Task: estimate the PET-OMat-S (machine-learned potential) result for VScC2 (space group R-3m, no. 166) (-2.4% biaxial strain in the (10-10) plane).
Answer: E(ε) − E(0) 18.03 meV per atom and ⟨σ∥⟩ (tension positive) -11.60 GPa

Q: What does GGA-PBE give for SnGe2SiO8 (space group Pmmm, no. 47) (-0.75% biaxial strain in the (001) plane)?
A: The E(ε) − E(0) is 2.538 meV per atom and the ⟨σ∥⟩ (tension positive) is -4.951 GPa.